Calculated properties

Crystal  Space group  Functional  Electronic density of states near the Fermi level (within about 0.4 eV) [states/eV per atom]  Spin polarisation in the vicinity of the Fermi level [%]  Maximum site-projected spin moment [μ_B]
Ga3MnY2  P63/mmc, no. 194  DFT-PBEsol  0.745  -22.17  2.816